The reaction MoCl5 → MoCl4(Cl)* + Cl* (in which the surface's Si-Cl bond parts, with what it took from the surface in brackets) on β-Si3N4(0001) with 6.0 Cl and 6.0 NH per nm² (1.50 nm² cell, gas at 10 Pa) was studied in transition-state theory on r²SCAN+rVV10 (remark: this method missed its lab check on sticking probabilities), where its log10 of the net rate per site in s⁻¹, ignoring competing reactions (150 °C) equals -19.1, its log10 of the net rate per site in s⁻¹, ignoring competing reactions (250 °C) equals -15.6, its log10 of the net rate per site in s⁻¹, ignoring competing reactions (350 °C) equals -13.2 and its log10 of the net rate per site in s⁻¹, ignoring competing reactions (450 °C) equals -11.6.

Within HSE06-D3(BJ)//r²SCAN+rVV10, the reaction O-[C3H9Si]* + Ru(EtCp)2 → O-Ru(EtCp)* + [C3H9Si]EtCp (Ru(EtCp)2 = bis(ethylcyclopentadienyl)ruthenium) at a full inhibitor layer of (dimethylamino)trimethylsilane (bound by SiMe3(NMe2) + H* → SiC3H9* + C2H7N; 3.1 per nm²) on OH-terminated monoclinic HfO2(-111) (2.3 terminal and 2.3 bridging OH nm⁻²) (lateral cell area: 1.31 nm²) (remark: not checked against measurements; from a constrained structure, not a true saddle) is found to have a transition-state energy (relative to the separated reactants) of 5.51 eV.

Within rev-vdW-DF2//r²SCAN+rVV10, the reaction Ru(EtCp)2 → RuC14H17* + H* (Ru(EtCp)2 = bis(ethylcyclopentadienyl)ruthenium) at a full inhibitor layer of aniline (bound by aniline → C6H6N* + H*; 1.4 per nm²) on dried amorphous SiO2, with strained, exposed Si and 1.4 free OH per nm² (1.45 nm² cell) (remark: not checked against measurements; one patch of a glass that a learned potential made; the slab has a lower form) is found to have a transition-state energy (relative to the separated reactants) of 1.37 eV, an activation barrier (from the adsorbed state) of 2.22 eV and a reaction energy (from the separated reactants to the adsorbed products) of 0.43 eV.

The reaction Ru(tmm)(CO)3 → C7H5O3Ru* + H* (by C-H scission; Ru(tmm)(CO)3 = tricarbonyl(trimethylenemethane)ruthenium) at a full inhibitor layer of diethyl sulfide (bound by Et2S → C2H5S* + C2H5*; 2.5 per nm²) on pristine Ru(0001) (lateral cell area: 1.57 nm²) was studied in r²SCAN+rVV10 (remark: not checked against measurements; the inhibitors move aside, over an unknown barrier), where its reaction energy (from the separated reactants to the adsorbed products) equals -1.23 eV.

Within r²SCAN+rVV10, the reaction Mo(PhEt)2 → C16H19Mo* + H* (by C-H scission; Mo(PhEt)2 = bis(ethylbenzene)molybdenum) at a full inhibitor layer of aniline (bound by aniline → C6H6N* + ½ H2; 2.7 per nm²) on pristine W(110) (lateral cell area: 1.48 nm²) is found to have a Bader charge of the reacting C atom at the transition state of -0.20 e and a Bader charge of the reacting H atom at the transition state of -0.13 e.

The reaction Si-H* + Ru(dmbd)(CO)3 → Si-Ru(CO)3(dmbd·H)* (Ru(dmbd)(CO)3 = tricarbonyl(2,3-dimethylbutadiene)ruthenium) on 2×1 reconstruction of Si(100) with one OH and one H coadsorbed on each dimer and OH at the same end of every dimer in a row (1.18 nm² periodic slab, gas held at 10 Pa) was studied in transition-state theory on ωB97M-V//r²SCAN+rVV10 (remark: r2SCAN+rVV10 missed its lab check on sticking probabilities; the product can fall back, so it assumes a further step that takes 1 s; the saddle may be that of another motion; with estimated vibrations), where its log10 of the net rate per site in s⁻¹, ignoring competing reactions (150 °C) equals -13.1, its log10 of the net rate per site in s⁻¹, ignoring competing reactions (250 °C) equals -11.5, its log10 of the net rate per site in s⁻¹, ignoring competing reactions (350 °C) equals -12.0 and its log10 of the net rate per site in s⁻¹, ignoring competing reactions (450 °C) equals -12.4.

Within r²SCAN+rVV10, the reaction [C4H9S]* + Ru(EtCp)(NC4H4) → EtCp* + [C4H9S]Ru(NC4H4) (Ru(EtCp)(NC4H4) = (ethylcyclopentadienyl)(pyrrolyl)ruthenium) at a full inhibitor layer of butanethiol (bound by BuSH → C4H9S* + ½ H2; 6.1 per nm²), less one molecule per cell, on pristine Cu(111) (lateral cell area: 1.48 nm²) (remark: an inhibitor lifts off the surface, over an unknown barrier; an unconfirmed saddle; includes a rearrangement of the surface) is found to have a Bader charge of the reacting Cu atom at the transition state of 0.10 e, a Bader charge of the reacting S atom at the transition state of -0.37 e and a Bader charge of the reacting Ru atom at the transition state of 0.77 e.

The reaction RuO4 → RuO3* + O* at a full inhibitor layer of CF3COOH (bound by CF3COOH → C2O2F3* + ½ H2; 5.6 per nm²) on clean (100)-oriented TiN surface (1.78 nm² periodic slab, gas held at 10 Pa) was studied in transition-state theory on rev-vdW-DF2//r²SCAN+rVV10 (remark: not checked against measurements; from a constrained structure, not a true saddle; its electronic state is in doubt; other bonds change too; the inhibitors move aside, over an unknown barrier; the top is only an upper limit; the top may be a constrained point on the way into the layer; with estimated vibrations), where its log10 of the rate constant of the reaction from the adsorbed state in s⁻¹ (250 °C) equals -13.4 and its log10 of the forward rate per site in s⁻¹, ignoring the reverse reaction (250 °C) equals -23.9.

HfCl4 adsorbed on a full inhibitor layer of pyridine (bound by pyridine → C5H4N* + ½ H2; 5.2 per nm²) on distorted bare cubic TaN(100) surface (1.54 nm² periodic slab, gas held at 10 Pa) was studied in transition-state theory on rev-vdW-DF2//r²SCAN+rVV10 (remark: not checked against measurements; its electronic state is in doubt; the ideal slab's distortion is peculiar to this cell; the reference layer relaxed to a lower form; with estimated vibrations), where its log10 of the equilibrium fractional coverage by the intact molecule, ignoring reactions (250 °C) equals -10.2.

The reaction Ru(tmm)(CO)3 → Ru(tmm)(CO)2* + CO (Ru(tmm)(CO)3 = tricarbonyl(trimethylenemethane)ruthenium) at a full inhibitor layer of butanethiol (bound by BuSH + OH* → C4H9S* + H2O; 4.1 per nm²), less one molecule per cell, on amorphous MoO3 surface bearing 4.1 OH groups per square nanometer, a model of the native oxide on Mo metal (1.46 nm² periodic slab, gas held at 10 Pa) was studied in transition-state theory on HSE06-D3(BJ)//r²SCAN+rVV10 (remark: not checked against measurements; from a constrained structure, not a true saddle; one patch of a glass that a learned potential made; with estimated vibrations), where its log10 of the net rate per site in s⁻¹, ignoring competing reactions (150 °C) equals -18.9, its log10 of the net rate per site in s⁻¹, ignoring competing reactions (250 °C) equals -15.2 and its log10 of the net rate per site in s⁻¹, ignoring competing reactions (350 °C) equals -12.7.

Within transition-state theory on r²SCAN+rVV10, the reaction HfCl4 → HfCl3* + Cl* at a full inhibitor layer of butanethiol (bound by BuSH + OH* → C4H9S* + H2O; 5.8 per nm²), less one molecule per cell, on hydroxylated (0001) surface of hexagonal La2O3 with 10.0 OH groups per nm² (1.20 nm² periodic slab, gas held at 10 Pa) (remark: not checked against measurements; from a constrained structure, not a true saddle; other bonds change too; the inhibitors move aside, over an unknown barrier; the slab has a lower form; the surface has many forms, and lower ones may exist; the top may be a constrained point on the way into the layer; with estimated vibrations) is found to have a log10 of the prefactor of the reaction from the adsorbed state in s⁻¹ (250 °C) of 10.0 and a log10 of the rate constant of the reaction from the adsorbed state in s⁻¹ (250 °C) of 6.7.

Within rev-vdW-DF2//r²SCAN+rVV10, the reaction Ru(acac)2(CO)2 → Ru(acac)(CO)2* + acac* (Ru(acac)2(CO)2 = bis(acetylacetonato)dicarbonylruthenium) on pristine Mo(110) (lateral cell area: 1.54 nm²) (remark: r2SCAN+rVV10 missed its lab check on barriers; a higher saddle may lie on the way; a lower path may exist; a structure isn't fully relaxed; an unconfirmed saddle; the adsorbed molecule has a nearly broken bond; the saddle may be that of another motion) is found to have an activation barrier (from the adsorbed state) of 0.05 eV.

The reaction O-[C5H10F3Si]* + MoO2Cl2 → O-MoO2Cl* + [C5H10F3Si]Cl at a full inhibitor layer of (dimethylamino)dimethyl(3,3,3-trifluoropropyl)silane (bound by SiMe2(C2H4CF3)(NMe2) + H* → SiC5H10F3* + C2H7N; 1.8 per nm²), less one molecule per cell, on amorphous Al2O3 with 7.2 OH per nm² (1.11 nm² cell, gas at 10 Pa) was studied in transition-state theory on HSE06-D3(BJ)//r²SCAN+rVV10 (remark: not checked against measurements; one patch of a glass that a learned potential made; the slab has a lower form; with estimated vibrations), where its log10 of the net rate per site in s⁻¹, ignoring competing reactions (250 °C) equals -3.1, its log10 of the net rate per site in s⁻¹, ignoring competing reactions (400 °C) equals -1.0 and its log10 of the net rate per site in s⁻¹, ignoring competing reactions (550 °C) equals -0.9.

H2 adsorbed on amorphous WO3 with 4.1 OH/nm² (native-oxide model for W) after O-H* + MoCl5 → O-MoCl4* + HCl (lateral cell area: 1.46 nm²) was studied in transition-state theory on r²SCAN+rVV10 (remark: not checked against measurements; one patch of a glass that a learned potential made; the precursor's own reaction is doubtful), where its log10 of the prefactor of molecular desorption in s⁻¹ (250 °C) equals 11.3, its log10 of the rate constant of molecular desorption in s⁻¹ (150 °C) equals 12.1, its log10 of the rate constant of molecular desorption in s⁻¹ (250 °C) equals 11.9, its log10 of the rate constant of molecular desorption in s⁻¹ (350 °C) equals 11.8 and its log10 of the rate constant of molecular desorption in s⁻¹ (450 °C) equals 11.7.

The reaction Mo(PhEt)2 → Mo(PhEt)* + PhEt (Mo(PhEt)2 = bis(ethylbenzene)molybdenum) on H/4H-SiC(0001) (one H on every first-layer Si) (lateral cell area: 0.98 nm²) was studied in rev-vdW-DF2//r²SCAN+rVV10 (remark: r2SCAN+rVV10 missed its lab check on barriers; a lower path may exist; a structure isn't fully relaxed; on the hexagonally stacked one of this polytype's two terraces), where its transition-state energy (relative to the separated reactants) equals 1.49 eV.

Within transition-state theory on r²SCAN+rVV10, the reaction O-[C3H9Si]* + HfCl4 → O-HfCl3* + [C3H9Si]Cl at a full inhibitor layer of (dimethylamino)trimethylsilane (bound by SiMe3(NMe2) + H* → SiC3H9* + C2H7N; 2.8 per nm²), less one molecule per cell, on wurtzite-structure (B4) CoO(0001) with 5.7 bridging OH per nm², standing in for the native oxide of cobalt (1.40 nm² periodic slab, gas held at 10 Pa) (remark: not checked against measurements; a higher saddle may lie on the way; from a constrained structure, not a true saddle; with estimated vibrations) is found to have a log10 of the prefactor of the reaction from the adsorbed state in s⁻¹ (250 °C) of 13.1 and a log10 of the rate constant of the reaction from the adsorbed state in s⁻¹ (250 °C) of -9.9.